DFT results

crystal	symmetry	case	theory	remark	result
non-crystalline SiO₂ with 4.1 surface OH groups per square nanometer	-	diethylzinc adsorbed on a full inhibitor layer of (dimethylamino)trimethylsilane (bound by SiMe3(NMe2) + H* → SiC3H9* + C2H7N; 2.8 per nm²), 1.45 nm² surface unit cell	transition-state theory on optB88-vdW//r2SCAN+rVV10	not checked against measurements; one patch of a glass that a learned potential made; the slab has a lower form; with estimated vibrations	Arrhenius activation energy for molecular desorption (250 °C) 0.59 eV; log10 k_des (k_des in s⁻¹) for desorption of the intact molecule at 150 °C 9.9; log10 k_des (k_des in s⁻¹) for desorption of the intact molecule at 250 °C 11.3; log10 k_des (k_des in s⁻¹) for desorption of the intact molecule at 350 °C 12.2
Cu(111) with adsorbed Al(CH₃)₂Cl	-	-	detailed balance with unit sticking on r2SCAN+rVV10//rev-vdW-DF2	the same calculation in rev-vdW-DF2 missed its lab check on binding energies	desorption rate constant at 200 °C, log10(k/s⁻¹) 3.1; desorption rate constant at 300 °C, log10(k/s⁻¹) 5.5; desorption rate constant at 400 °C, log10(k/s⁻¹) 7.1
gaseous Co(NH2)(chd)	-	name: amido(1,3-cyclohexadiene)cobalt	ωB97X-D3(BJ)	a ground state's spin is unsure	Co–N interatomic distance 1.828 angstrom; shortest central atom–ligand distance d(Co–C) 2.049 angstrom; longest center-to-ligand Co–C distance 2.250 angstrom; N-Co-chd angle 153 degrees
adatom of O on free-standing monolayer MoS2 (2H) under 2% biaxial compression	-	-	r2SCAN+rVV10	such values missed their lab check	acceptor ionization energy (0/-1) 2.28 eV; (0/-1) CTL below the CBM -0.25 eV; vacuum-referenced (0/-1) charge transition level -3.82 eV
Si–N bond cleavage by aqueous HF₂⁻ in the silicon nitride cluster model Si(OH)₃-NHSiH₃	-	extra explicit waters: 3, etchant: 1 M, mechanism: associative	PBE0-D3(BJ)/SMD//B3LYP-D4	this method missed its lab check	ΔG_PC relative to isolated reactants (T = 25 °C) -36.4 kJ mol⁻¹
InGaZnO₄ (amorphous)	-	Ga atom (bonded to 6 O; to 5 O without the defect; 2.75 Å from the defect) at interstitial H (charge +1; as a hydroxyl; nearest metals Ga at 2.5 Å, Zn at 2.5 Å, Zn at 2.7 Å, Ga at 2.8 Å and Ga at 3.0 Å)	r2SCAN	not checked against measurements; a learned potential made the glass; includes a lasting rearrangement of the glass; without the cell's charged background, about 0.2 eV higher per unit of positive charge; with the core hole its sign may differ	initial-state ΔBE(Ga 1s) vs. the Ga mean in the defect-free film -0.22 eV; initial-state gallium 1s core-electron binding energy minus that of the same atom without the defect -0.10 eV
polar Pca2₁ phase of HfO₂ with 3.12 cat.% Ba and compensating vacancies on 1.56% of O sites	-	Hf₃₁BaO₆₃ SQS (one configuration), (111) film, in-plane strain +3% biaxial, single domain, long axis labelled 1, polarization axis labelled 3 with its sense taken from the fluorite parent	r2SCAN+rVV10	not checked against measurements	elastic stiffness coefficient c44 (Voigt notation) 78 GPa; elastic stiffness coefficient c55 (Voigt notation) 45 GPa; elastic stiffness coefficient c66 (Voigt notation) 93 GPa
solid CH8BN (SMILES [BH3-][NH2+]C)	-	molecular crystal, space group Pnma, Z = 4	rev-vdW-DF2	this method missed its lab check on differences between like compounds; melting and decomposition are ignored; this functional's sublimation energies depend on the pseudopotentials	log10 of the vapor pressure in Pa at 25 °C -1.2; log10 of the vapor pressure in Pa at 50 °C 0.0; log10 of the vapor pressure in Pa at 100 °C 1.9; log10 of the vapor pressure in Pa at 150 °C 3.3; sublimation temperature at 1 Torr vapor pressure 381 K
W(110) (clean surface)	-	C atom (bonded to H, 2 C and Ru; C-C 1.42 to 1.47 Å, C-Ru 2.17 Å) of intact adsorbed Ru(EtCp)2, adsorption density 0.88 nm⁻²	r2SCAN on r2SCAN+rVV10 geometries	partly dissociated, with a bond stretched by over 18%	C Bader charge (ground state) -0.11 e; final-state Bader charge of C, including the core-hole charge -1.19 e; gain in QTAIM electron population of the adsorbate due to the core hole (exaggerates the charge transfer) 0.83
neutral Ne atom interacting with a second neutral Ne atom in vacuum	-	zero of energy at infinitely separated atoms, lowest electronic state obtained	scalar-relativistic PBE0	the same calculation in r2SCAN missed its lab check on noble gases' repulsion below 80 eV	interatomic potential at 0.1 Å 7646.4 eV; interatomic potential at 0.125 Å 5365.0 eV; interatomic potential at 0.15 Å 3959.3 eV; interatomic potential at 0.2 Å 2394.9 eV; interatomic potential at 0.25 Å 1568.9 eV; interatomic potential at 0.3 Å 1060.3 eV
amorphous 3:1:1 indium-gallium-zinc oxide	-	In atom (neighbours O at 2.09, 2.11, 2.13 and 2.13 Å; nearest metal Ga at 3.39 Å; 2.12 Å from the defect) at an O vacancy (charge +1; the missing O was bonded to 3 In; nearest metals In at 2.1 Å, In at 2.1 Å, In at 2.1 Å, Ga at 3.5 Å and In at 3.8 Å)	HSE06 on r2SCAN geometries	not checked against measurements; a learned potential made the glass; this method's Ga and In couplings were 30 to 70% too small in two measured radicals; the isotropic part lacks core polarization; this form is never the stable one in HSE06	A_iso(¹¹⁵In) 545 MHz; principal ¹¹⁵In hyperfine coupling constant of least magnitude 519 MHz; principal value of A(¹¹⁵In) with the second-largest magnitude 523 MHz; ¹¹⁵In hyperfine coupling tensor principal component (largest in magnitude) 594 MHz
amorphous sp²-bonded BN	-	reaction B-N + H2 → B-H + H-N of one molecule with one B-N bond, at one 1.45 Å bond picked as typical, with the attacked B bonded to 3 N, and the leaving N to 3 B at angles of 116° and 130° to the bond	r2SCAN+rVV10	this method missed its lab check on reaction energies; the glass is a bond-switching model; the attacked bond doesn't fully break	reaction Gibbs energy at 25 °C and 1 bar partial pressure of each gas 0.76 eV; reaction Gibbs energy at 400 °C and 1 bar partial pressure of each gas 1.28 eV; reaction Gibbs energy at 900 °C and 1 bar partial pressure of each gas 1.98 eV
gas-phase dissociative electron attachment e⁻ + ZnMe(OtBu) → Zn(OtBu)⁻ + CH3	-	-	ωB97M-V//ωB97X-D3(BJ)	not checked against measurements	thermodynamic energy threshold E_thr at 0 K 1.55 eV
antiparallel bilayer of CdI2-type CaCl2 on InSe in AbbA BaC stacking	-	site order bottom to top, uppercase = anion, coherently strained layers	rev-vdW-DF2	not checked against measurements	electrostatic potential of the top vacuum region relative to the bottom one 47.2 mV; in-plane rigid-layer mode frequency 17.6 cm⁻¹; layer-breathing phonon frequency with the layers treated as rigid 32.0 cm⁻¹
Ca-doped monoclinic HfO₂ (P21/c) with Ca on 3.12% of cation sites and charge-compensating vacancies on 1.56% of O sites	-	in-plane lattice fixed to the polar phase's (111) plane at -1% biaxial strain, most stable orientation of this phase, one Hf₃₁CaO₆₃ special quasirandom structure	r2SCAN+rVV10	not checked against measurements; the monoclinic phase is strongly distorted	mean static dielectric constant at fixed strain 21.8; clamped static ε_⊥, with the long axis at approx. 55° and the twofold axis at approx. 55° to the film normal and the normal within its acute angle 19.7; mean optical dielectric constant 4.51; lowest principal low-frequency permittivity at constant strain, electronic plus ionic 15.0; intermediate principal static dielectric constant (strain-clamped) 20.7; ε_max^S (static, largest principal value) 29.7
the reaction CNH2* → CNH* + H* on Si-terminated IrSi(011) (axes b < a < c)	-	-	harmonic transition-state theory on rev-vdW-DF2	this method missed its lab check on barriers	log₁₀ of the forward rate constant k_f (s⁻¹) at 200 °C 2.8; log₁₀ of the forward rate constant k_f (s⁻¹) at 300 °C 4.5; log₁₀ of the forward rate constant k_f (s⁻¹) at 400 °C 5.7; log10 of the reverse rate constant in s⁻¹ at 300 °C, per site at unit coverages 2.8
wurtzite CoO(0001) with 5.7 bridging OH per nm² (a model of native cobalt oxide)	-	reaction O-H* + MoOF4 → O-MoF4(OH)*, 1.40 nm² slab cell, gas phase at 10 Pa	transition-state theory on optB88-vdW//r2SCAN+rVV10	r2SCAN+rVV10 missed its lab check on sticking probabilities; a higher saddle may lie on the way; includes a rearrangement of the surface; other bonds change too; this method nearly closes the oxide's gap; with estimated vibrations	log10 of the rate constant from the adsorbed state in s⁻¹ at 250 °C 3.0
bare W(110) versus amorphous SiO2 with 4.1 OH per nm²	-	initial uptake of Hf(NO3)4 with no inhibitor, precursor at 10 Pa	transition-state theory on optB88-vdW//r2SCAN+rVV10 (no better than guessing on published processes)	r2SCAN+rVV10 missed its lab check on sticking probabilities; first steps on ideal surfaces, not a film's selectivity; one patch of a glass that a learned potential made; the limits are for a further step that takes 1 s or no time; the slab has a lower form; this approach missed its lab check on selectivity; uptake on W(110) may be too high	lower bound on the base-10 logarithm of the uptake rate on W(110) relative to SiO₂ at 150 °C 0.0; upper limit of log10(R_W(110)/R_SiO₂) for uptake at 150 °C 1.5
wz-AlN with a cation-site Sc concentration of 16.7%	-	uniform switching path through layered-hexagonal, (0001) film, ε_biax = -2%, one quasirandom Al₄₀Sc₈N₄₈ cell	PBEsol	-	half of the polarisation reversal 2P_s along the c-axis 133.7 μC cm⁻²
Mo(CO)6 adsorbed on bare TiN(100)	-	coverage 0.86 per nm², intact	rev-vdW-DF2	the same calculation in r2SCAN+rVV10 missed its lab check	adsorption energy, negative when adsorption is favourable -1.10 eV
NbRh	P2/m	-	LAK	not checked against measurements; the lattice has imaginary phonons at 295 K in one or more functionals	specific Sharvin conductance, (001) plane 0.745 ×10¹⁵ S/m²; specific Sharvin conductance, (100) plane 1.00 ×10¹⁵ S/m²; specific Sharvin conductance, (010) plane 1.02 ×10¹⁵ S/m²; specific Sharvin conductance, (110) plane 1.07 ×10¹⁵ S/m²; specific Sharvin conductance, (101) plane 0.881 ×10¹⁵ S/m²; specific Sharvin conductance, (011) plane 1.00 ×10¹⁵ S/m²
HfAl	Cmcm, no. 63	hafnium self-interstitial (Hfᵢ)	RPBE	not checked against measurements; its lowest form is Hf on Al's site plus Al interstitial	defect formation energy (effective), E_f^eff, for the on-stoichiometry crystal at 300 °C 3.71 eV; pairing energy (energy cost of separating the pair) for Hf on Al's site and Al interstitial 0.53 eV
β-Si₃N₄(0001) bearing 6.0 NH₂ groups and 6.0 NH groups per nm²	-	reaction Ru(chd)(CO)3 → Ru(chd)(CO)2* + CO (neutral ligand's displacement; chd = 1,3-cyclohexadiene), surface cell area 1.50 nm²	r2SCAN+rVV10	not checked against measurements; a lower path may exist	surface reaction barrier from the adsorbed reactant, E_act 1.54 eV; ΔE_TS with reactants at infinite separation as reference 0.95 eV; barrier for the back reaction of the adsorbed products 0.59 eV; ΔE‡_overall, largest rise from any state to a subsequent one, desorption step included 1.54 eV
niobium	Im-3m, no. 229	freestanding [110]-oriented nanowire, 1.09 nm in diameter,, 24 atoms/cell	r2SCAN	magnetic here, unlike the bulk, perhaps spuriously; functionals differ widely on its moments	largest local magnetic moment on any atom 0.56 μ_B; lowest signed atom-resolved magnetic moment (positive along the largest moment) -0.56 μ_B; sum of local magnetic moments per 24-atom cell 0.00 μ_B